Computed values

PBEsol ΔSCF on r2SCAN+rVV10 geometries run on hydroxylated wurtzite ZnO(0001), with 5.6 bridging OH per nm², surface O atom (bonded to 2 H and Zn; donating an H bond to Cl, donating an H bond to O; 0.6 Å above the adsorbate-free surface's top heavy atom) beside reacted HCl (split into Cl (on Zn) and H (on O)), coverage 0.92 per nm² (remark: its lab check passed, but had no case like this; the slab has an unscreened polarization field; the slab's own field lowers the top's lines by roughly 0.2 eV against the substrate's; other products may be lower) finished: EB(O 1s) (adsorbate-free surface E_vac = 0, calibrated to one experimental line) = 536.25 eV, O 1s BE shift from the substrate signal = 2.72 eV
LAK on r2SCAN geometries run on a-In–Ga–Zn–O with cation ratio In:Ga:Zn = 1:3:6, O atom (of a hydroxyl; neighbours Zn at 2.05 Å (which has 4 O), Zn at 2.06 Å (4 O), Zn at 2.09 Å (4 O); H at 1.005 Å; 1.0 Å from the defect) at interstitial H (charge +1; as a hydroxyl; nearest metals Zn at 2.3 Å, Zn at 2.4 Å, Zn at 2.8 Å, Zn at 2.9 Å and In at 2.9 Å) (remark: such values missed their lab check; a learned potential made the glass) finished: ¹⁷O NMR quadrupolar coupling parameter C_Q = 4.63 MHz, η (EFG) = 0.89
LC-ωPBE-D3(BJ)/SMD//B3LYP-D4 run on aqueous reaction of HF2⁻ and NH4⁺ with Si(NHSiH3)(NH2)2-NHSiH3 (a model cluster for Si3N4) that breaks the Si–N bond, 3 additional explicit water molecules, 1 M preassociated etchant, associative pathway (remark: this method missed its lab check) finished: relative free energy ΔG of the adduct INT3 at 25 °C with the separated reactants as reference = -48.7 kJ/mol, Gibbs free energy change from the separated reactants to the fourth intermediate (an adduct) at 25 °C = -17.4 kJ/mol, G(TS5) − G(separated reactants) for H transfer at 25 °C = -10.8 kJ/mol, G(fifth intermediate, adduct) − G(separated reactants) at 25 °C = -9.2 kJ/mol, relative free energy of TS6 (Si-N scission, 25 °C, isolated reactants = 0) = 2.2 kJ/mol, free energy of the product complex with respect to the isolated reactants at 25 °C = -47.8 kJ/mol
r2SCAN+rVV10 run on amorphous Y2O3, reaction Y-O + NH3 → Y-NH2 + H-O of one molecule with one Y-O bond, at one 2.21 Å bond picked as typical, with the attacked Y bonded to 6 O, and the leaving O to 4 Y at angles of 94°, 106° and 132° to the bond, at the transition state (remark: a learned potential made the glass; other bonds change too; the highest of 2 saddles; the attacked bond doesn't fully break) finished: wavenumber of the imaginary mode with the remaining glass immobilised = 537 cm⁻¹, Y(attacked)–O(leaving) distance = 2.52 Å, r(Y_attacked–N_molecule) = 2.63 Å, distance between the N of the molecule and the transferred H = 1.95 Å, d(O_leaving–H_transferred) = 0.98 Å
r2SCAN+rVV10 run on a single Au adatom on Ag(110) finished: exchange-reaction energy with a surface atom = -0.058 eV
PBEsol on r2SCAN geometries run on ZrC (Fm-3m), dissolved Si, rich limits set by the pure elements or spontaneous vacancies, ignoring other compounds (remark: the same calculation in r2SCAN missed its lab check; this route is in doubt) finished: Zr-rich equilibrium activation enthalpy of diffusion via V_Zr, with its most stable site as the zero of energy = 12.45 eV, equilibrium Ea for Zr-vacancy-assisted diffusion from the ground-state site, C-rich = 9.55 eV
DD-PBE0 on HSE06 geometries run on α-quartz SiO2 (P3221), Al on Si's site next to S on O's site, charge +2, spin 1/2, about C1 symmetry, nucleus: Al with 4 O at 1.66 to 1.92 Å and 1 Si at 2.62 Å, part of the defect, 3.57 Å from the atom with the most spin (remark: the sign means little, as η is near 1) finished: aluminum-27 nuclear quadrupole coupling eQV_zz/h = 19.3 MHz
HSE06//r2SCAN+rVV10 run on Ge(110) surface with each top-layer Ge bonded to one H, after 1.5 O/nm² are adsorbed, cell area 1.36 nm² (remark: r2SCAN+rVV10 missed its lab check on level shifts) finished: highest occupied state of the slab's upper half relative to the vacuum level = -4.87 eV, conduction band minimum of the slab's upper half relative to vacuum = -3.45 eV
B3LYP-D4/C-PCM run on first transition state in the aqueous cleavage of the Si-O bond of Si(OSiH3)3-OSiH3 (a cluster model of SiO2) by F⁻ with NH4⁺, 3 further explicit waters, etchant at 1 mol/L, its parts already together, associative path; at this point: Si-F forms finished: length of the Si–O bond to the leaving group = 1.688 Å, magnitude of the unstable-mode frequency = 122 cm⁻¹, incipient Si–F bond length = 2.213 Å, ∠(incoming group···central atom–leaving group) = 179 deg
HISS + transition-state theory with a kT/h prefactor run on V_O near the a-La2O3/a-HfO2 interface, 1.3 Å into the amorphous HfO2 from interface 1, total charge +1, reaction: H in the O vacancy → the vacancy + H on a nearby anion (remark: one path at one site in one model; not checked against measurements) finished: log10(kf/s⁻¹) with zero-point energy correction at 125 °C = -21.7, log10(kf/s⁻¹) with zero-point energy correction at 400 °C = -7.3
r²SCAN run on Si transport along the Σ11 (113)/[1-10] symmetric tilt grain boundary in face-centred cubic Rh (remark: this method missed its lab check) finished: E_seg relative to the most stable bulk Rh site (negative = bound) = -0.29 eV
PBE0-D3(BJ)//ωB97X-D3(BJ) run on gas-phase protolysis of Ir(hfac)(CO)2 by N2H4 to Ir(NH2NH)(CO)2 + H(hfac), Hhfac: hexafluoroacetylacetone (enol), hfac: hexafluoroacetylacetonate (remark: the same calculation in ωB97M-V missed its lab check on activation energies) finished: singlet TS enthalpy at 298 K with respect to the isolated reactants (step 1 of 2) = 44.6 kJ/mol
PBEsol on HSE06 geometries run on AlN, Re substituting for Al, charge +3, spin 1/2, about Cs symmetry, nucleus: Al with 4 N at 1.86 to 2.01 Å, 3.23 Å from the atom with the most spin finished: aluminum-27 nuclear quadrupole coupling eQV_zz/h = 10.6 MHz, Voronoi atomic spin population ρ = 0.015 electrons
r2SCAN with half a core hole run on amorphous In-Ga-Zn oxide (In:Ga:Zn = 3:1:2), O atom (neighbours Zn at 1.98 Å (which has 4 O), Zn at 2.04 Å (4 O), In at 2.18 Å (5 O), In at 2.26 Å (5 O); 2.41 Å from the defect) at an O vacancy (charge +2; the missing O was bonded to 2 In and 1 Zn; nearest metals Zn at 2.2 Å, In at 2.6 Å, In at 2.6 Å, Zn at 2.9 Å and In at 3.1 Å), 1 eV broadening, energy scale calibrated to ZnO's measured peak (remark: such values missed their lab check; a learned potential made the glass) finished: E_onset (O K-edge, σ = 0.25 Mb) = 531.72 eV, spectral centroid Ec of the oxygen K-edge absorption in the range 528 to 548 eV = 538.31 eV, E_peak of the O K-edge absorption (single peak) = 535.3 eV
r²SCAN run on a-In-Zn-O (cation ratio In:Zn = 2:1), In atom (bonded to 5 O; 2.66 Å from the defect) at an O vacancy (charge +2; the missing O was bonded to 1 In and 3 Zn; nearest metals Zn at 1.8 Å, Zn at 2.0 Å, In at 2.7 Å, Zn at 2.7 Å and In at 3.3 Å) (remark: such values missed their lab check, which had only other elements; a learned potential made the glass) finished: ¹¹⁵In NMR quadrupolar coupling parameter C_Q = -318 MHz, η (EFG) = 0.24
TASK on r2SCAN geometries run on P-4m2 InAlP2 with 3.4×10²⁰ Zn atoms/cm³ occupying 3.12% of the In positions, atomically ordered alloy, neutral dopants on a regular lattice, r2SCAN cell of the dopant-free crystal, SOC off (remark: not checked against measurements) finished: band velocity at the Fermi surface normalized to the undoped band's (corrected for the dopant array's band folding) = 0.98, retained spectral weight (unfolded band, Fermi surface) = 87 %, projection of the band onto Zn atoms at the Fermi surface = 2.7 %, percentage contribution of the replaced atom to the undoped band at the Fermi level = 0.5 %
ωB97M-V//ωB97X-D3(BJ) run on gas-phase dissociative ionization e⁻ + SeCl(NHtBu) → Se(NHtBu)⁺ + Cl + 2 e⁻ (remark: not checked against measurements) finished: thermochemical onset at 0 K = 10.32 eV
BEEF-vdW on rev-vdW-DF2 geometries run on bare (0001)-oriented cobalt surface, ordered monolayer of the phosphonic acid C10H6F17O3P (R-PO(OH)2 → RPO3* + H2, R = 1H,1H,2H,2H-perfluorodecyl), surface density 2.72 molecules per nm², 1 in each cell (remark: not checked against measurements; uncertain by about 0.2 μB) finished: change in slab spin moment due to the molecular overlayer (ferromagnetic state) = 0.2 μB per molecule
r2SCAN ΔSCF run on a-In–Ga–Zn–O with cation ratio In:Ga:Zn = 2:3:1, Ga atom (with a share of the trapped electrons; neighbours O at 1.90, 1.96 and 2.01 Å; nearest metal Ga at 2.62 Å; 1.43 Å from the defect) at an O vacancy with one H 2.9 Å away (charge -1; as H on metal; the missing O was bonded to 1 In and 2 Ga; the metals nearest to the vacant site are Ga at 1.4 Å, Ga at 1.6 Å, In at 2.2 Å, Ga at 2.8 Å and Ga at 3.5 Å) (remark: not checked against measurements; a learned potential made the glass; metals trap two of the electrons, and in HSE06 such forms are almost never as stable as charge +1; without the cell's charged background, about 0.2 eV higher per unit of positive charge) finished: core-electron binding energy shift ΔCEBE of Ga 2p from the Ga mean in the defect-free film = -0.17 eV
r2SCAN-D4/SMD//B3LYP-D4 run on the aqueous cleavage of the In-N bond of InF2(H2O)-NHIn(OH)2(H2O) (a cluster model of InN) by H2O2 (keeping its O-O bond), 3 further explicit waters, etchant at 1 mol/L, an alternative to the lowest path found, a path on which the metal first binds the new group (remark: this method missed its lab check; the metal has fewer neighbors than in many solids, so may react far more easily than its film; the metal may hold too few waters; ωB97M-V's barriers on metals are below measured ones; forms with a further bridge, which can be much lower, were left out) finished: maximum Gibbs energy rise from the reactants or any minimum to a later transition state at 25 °C = 65.4 kJ/mol
ωB97M-V//r2SCAN+rVV10 run on GaF3(01-12) slab with one more GaF3 unit, reaction Ga* + F* + HBr(g) → GaBr* + HF(g) at the added Ga atom (originally bonded to 6 F), cell area 2.01 nm² (remark: not checked against measurements) finished: energy change on ligand uptake = -0.49 eV
r2SCAN+rVV10 run on β-ZrF4(100), ligand transfer F* + SiBr4 → Br* + SiFBr3, which hands Br to a top Zr atom (originally bonded to 6 F), 1.54 nm² cell (remark: the product has a lower form) finished: new Br–Zr bond length in the product = 2.50 Å
r²SCAN run on amorphous Ga-Zn oxide (Ga:Zn = 1:2), O atom (bonded to 1 Ga and 3 Zn at 1.87 to 2.06 Å), defect-free, quenched sample 4 (remark: such values missed their lab check; a learned potential made the glass) finished: ¹⁷O NMR quadrupolar coupling parameter C_Q = -2.32 MHz, η (EFG) = 0.09
RPBE run on F at the [001] Σ13 (510) symmetric tilt grain boundary in bcc W, 1 solute atom per 0.77 nm² (remark: only its sign in r2SCAN was checked against measurements; the fracture surfaces are metastable) finished: Rice-Wang ΔW_sep per solute, most favorable free-surface site on either side of the fracture (< 0 embrittling) = -3.69 eV
r2SCAN + Kubo-Greenwood on PBEsol geometries run on amorphous solid Ni48Al12O40, melt-quenched, collinear FM starting moments, without lattice vibrations (remark: the same calculation in PBEsol missed its lab check on glasses; the cells have too few levels near the Fermi level for a sure extrapolation; the true value may be far higher, owing to localization; functionals differ widely on it; its elements have begun to separate, so it may depend on the cell's size; this functional tends to overestimate metals' moments; a learned potential made the glass) finished: residual resistivity for spin along the initial magnetization, that channel alone = 3200 μΩ·cm, residual resistivity of the spin channel antiparallel to the starting moments = 1100 μΩ·cm
ωB97M-V//ωB97X-D3(BJ) run on abstraction reaction MoCl4 + SiCl3 → MoCl3 + SiCl4 in the gas phase (remark: this method missed its lab check on activation energies) finished: ΔH‡(298 K) from separated reactants on the quartet surface = -26.9 kJ/mol
PBEsol ΔSCF on HSE06 geometries run on Si4O5N2-covered Si(001), Si atom (bonded to 1 N at 1.80 Å and 3 Si at 2.29 to 2.45 Å; 1.0 Å from the defect's centre; 1.3 Å into the amorphous Si4O5N2 from the interface) at an N vacancy (charge -1; 1.6 Å into the amorphous Si4O5N2 from the interface) in a stack (remark: atoms' shifts narrowly missed their lab check; one small model of the interface; the frozen core made Si's shifts 12% too large in test molecules) finished: screening part of the defect-induced Si 2p core-level shift (same atom, with vs. without the defect) = -0.48 eV
r2SCAN+rVV10 run on a free-standing (101) film of 6 cation layers cut from tetragonal (P42/nmc) ZrO2, indexed on a 3.6 × 3.6 × 5.2 Å cell, bare, doped with 1 Mg for Zr and 1 O vacancy per 45 Å² cell, dopants in the second cation layer (remark: not checked against measurements) finished: mean change on doping in the bond vectors of cation layer 1, counted from the face near the dopants = 0.52 Å, mean change on doping in the bond vectors of cation layer 2, counted from the face near the dopants = 0.33 Å, mean change on doping in the bond vectors of cation layer 3, counted from the face near the dopants = 0.10 Å, mean change on doping in the bond vectors of cation layer 4, counted from the face near the dopants = 0.02 Å, mean change on doping in the bond vectors of cation layer 5, counted from the face near the dopants = 0.01 Å, mean change on doping in the bond vectors of cation layer 6, counted from the face near the dopants = 0.04 Å
harmonic transition-state theory on rev-vdW-DF2 run on the reaction RuO(EtCp)* → RuO* + (EtCp)* on Ru(10-11) (remark: this method missed its lab check on barriers; DFT didn't follow the whole path) finished: log10 of the forward rate constant in s⁻¹ at 200 °C = -0.3, log10 of the forward rate constant in s⁻¹ at 300 °C = 1.9, log10 of the forward rate constant in s⁻¹ at 400 °C = 3.3, log10 of the site-normalized backward rate constant in s⁻¹ at unit coverages, 300 °C = -1.3
r²SCAN run on β-MoSi2 (P6222), interstitial Pd (remark: may be far off, from a poor partition) finished: QTAIM charge of the Pd atom with the defect in the 0 charge state = -2.51 e
harmonic transition-state theory on r2SCAN+rVV10//rev-vdW-DF2 run on the reaction MoF5* → MoF4* + F* on Si-terminated Mo3Si(110) precovered with 14.8 F per nm², 1.35 nm² cell (remark: the same calculation in rev-vdW-DF2 missed its lab check on clean surfaces' barriers; the layer has a lower arrangement that the search missed; the surface itself rearranges; the layer rearranges into a higher form than its reference, and a lower one may exist; may include a further rebuilding of the surface; only an estimate, as no saddle converged; may be too fast, as any rise to the separated fragments isn't counted) finished: log10 of the probability of reaction per impinging gas molecule at 300 °C, provided the layer does not block it = -8.6
HISS run on Al-vacancy defect near the interface of pseudomorphically strained Al0.25Ga0.75N on GaN(0001), Al0.25Ga0.75N side of interface 2, which is the N-polar (000-1) face of GaN, 6.1 Å in, 4 N nearest neighbours (remark: one site in one model; the defect moves or rebonds away from this site; a broken-symmetry spin state; the same calculation in HSE06 missed its lab check) finished: disproportionation energy U_eff for 2 D^q → D^(q+1) + D^(q−1), q = +2 = -1.13 eV, disproportionation energy U_eff for 2 D^q → D^(q+1) + D^(q−1), q = +1 = 1.00 eV